crystal & space group & case & functional & remark & result \\
\hline
InScO$_{3}$ & P3m1 & (11$\bar{2}$0)-oriented surface, d$_{slab}$ = 11.8 Å & r²SCAN & - & mean distance to the nearest neighbour 2.080 Å; distance between the film's outermost nuclei 10.62 Å; shortest distance between two atoms 1.944 Å \\
TiIr$_{2}$NbO$_{8}$ & Cmmm & fluorine on the oxygen site (next to 2 Ir and 1 Ti), site fraction 1/16 & r²SCAN & - & density of states within about 0.4 eV of the Fermi level 0.216 states/eV per atom \\
WGeSi & Cmcm & - & PBE & - & density of states within about 0.2 eV of the Fermi level 0.178 states/eV per atom \\
AgGaSbCl & R3m & (11-20) surface, 6.5 Å film & PBE+rVV10L & - & electron affinity 4.2 eV \\
CoNi & R-3m & (10-10) surface, 4.9 Å film & PBEsol & - & mean distance to the nearest neighbour 2.375 Å; distance between the film's outermost nuclei 4.065 Å; shortest distance between two atoms 2.350 Å \\
SnSiO$_{4}$ & P$\bar{4}$2$_{1}$m & - & PBE0@PBE & - & calculated smallest direct gap 4.749 eV \\
MnPdNiAl & P4mm & (110)-oriented surface, d$_{slab}$ = 8.3 Å & PBE & - & magnetic moment 1.1 μB/atom \\
C15 ZrV$_{2}$ & - & scandium on the zirconium site, site fraction 1/8 & PBE & doubtful & density of states within about 0.4 eV of the Fermi level 1.834 states/eV per atom \\
MgZn$_{3}$O$_{4}$ & Pm & neutral zinc vacancy (site 3 of 3), cell size N$_{atoms}$ = 32 & PBEsol+D3(BJ) & - & net spin moment of the cell 2 μB; largest spin moment on one atom 0.297 μB \\
VWN$_{2}$ & Imm2 & (100)-oriented surface, d$_{slab}$ = 8.5 Å & PBE & - & density of states within about 0.2 eV of the Fermi level 0.438 states/eV per atom \\
Ga2AlAsSb2 & Imm2 & (010) surface, 8.5 Å film & PBE & - & electron affinity 4.0 eV \\
NaAgSe & P4/nmm & neutral lithium at an interstitial site, 24-atom simulation cell, with respect to the elemental phases & r²SCAN & doubtful: it includes the strain energy of another functional's geometry & formation energy 0.6 eV \\
rock-salt NbC & - & (110)-oriented surface, d$_{slab}$ = 6.3 Å & PBEsol & doubtful & density of states within about 0.2 eV of the Fermi level 0.490 states/eV per atom \\
Sn2SeO3 & R-3m & P substituting for Se, 1 in 4 & PET-OMat-S (machine-learned potential) & - & substitution energy 1.9 eV \\
Cs$_{4}$SnTe$_{4}$ & P$\bar{4}$3m & - & PBEsol & - & electron effective mass 1.05 m_e \\
TaNbO$_{5}$ & P2$_{1}$/m & - & PBE & - & lattice constant a 3.957 Å; lattice constant b 3.854 Å; lattice constant c 13.06 Å \\
GeSi$_{7}$ & Cmm2 & (010)-oriented surface, H-terminated 19.0 Å slab & HSE06@PBE & - & ionization potential 4.7 eV \\
CdIn$_{2}$Se$_{4}$ & P$\bar{4}$2m & - & r²SCAN & - & volume 29 Å³/atom \\
TiVI$_{6}$ & P$\bar{3}$1m & neutral iodine vacancy, cell size N$_{atoms}$ = 24 & PBE+D3(BJ) & - & density of states within about 0.4 eV of the Fermi level 0.701 states/eV per atom; spin polarisation near the Fermi level 49.27 %; net spin moment of the cell 7.998 μB; largest spin moment on one atom 2.315 μB \\
orthorhombic CsPbBr$_{3}$ & Pnma & (010)-oriented surface, d$_{slab}$ = 4.7 Å & PBE & - & mean distance to the nearest neighbour 2.964 Å; distance between the film's outermost nuclei 5.174 Å; shortest distance between two atoms 2.765 Å \\
Cd$_{8}$Se$_{7}$Te & P1 & neutral cadmium vacancy (site 7 of 8), cell size N$_{atoms}$ = 32 & revTPSS & doubtful & net spin moment of the cell 0.405 μB; largest spin moment on one atom 0.068 μB \\
TaNbN & P31m & C substituting for N (site 2 of 2), 1 in 9 & PBEsol & - & density of states within about 0.4 eV of the Fermi level 0.363 states/eV per atom \\
Hf$_{2}$Sn$_{2}$S$_{3}$Se$_{5}$ & Pm & neutral selenium vacancy (site 4 of 5), cell size N$_{atoms}$ = 24 & r2SCAN+D3(BJ) & - & mean outward shift of the defect site's first shell of neighbours 0.104 Å; largest shift of a host atom 0.407 Å \\
SrInAs & P3m1 & - & SevenNet-l3i5 (machine-learned potential) & - & shear modulus (Hill average) 13.11 GPa; Young's modulus (Hill average) 34.30 GPa; elastic constant C11 56.83 GPa; elastic constant C12 23.94 GPa; elastic constant C13 20.68 GPa; elastic constant C33 34.56 GPa \\
Al$_{4}$Sb$_{3}$P & P$\bar{4}$3m & neutral aluminum self-interstitial, 32-atom simulation cell, with respect to the elemental phases & PET-OMat-S (machine-learned potential) & - & formation energy 1.8 eV \\
YScInN$_{3}$ & Imm2 & - & r²SCAN & - & volume 13 Å³/atom \\
BaPtSb & P$\bar{6}$m2 & - & r²SCAN & - & density of states within about 0.2 eV of the Fermi level 0.588 states/eV per atom; mean Fermi velocity 5.196 10⁵ m/s \\
CuSnO2 & P4mm & sheet, 2 layers & PBE+D3(BJ) & doubtful & density of states within about 0.2 eV of the Fermi level 0.307 states/eV per atom \\
ScGaO$_{3}$ & R32 & - & PBEsol & - & electron effective mass 0.42 m_e \\
GeSc$_{2}$SeTe$_{3}$ & Imm2 & (010)-oriented surface, d$_{slab}$ = 8.7 Å & PBEsol & - & electron affinity 4.2 eV \\
zircon ThGeO$_{4}$ & - & tantalum on the thorium site, site fraction 1/6 & PBE0 & doubtful: differences from other cells or methods may come from unequal k-meshes, smearings or other settings & largest spin moment on one atom 0.525 μB \\
Mo$_{3}$B & Cmcm & nitrogen on the boron site, site fraction 1/6 & PBE & - & lattice constant a 3.109 Å; lattice constant b 9.227 Å; lattice constant c 7.348 Å; mean distance from the doped site to its 8 nearest neighbours 2.323 Å; change in volume per atom -0.684 % \\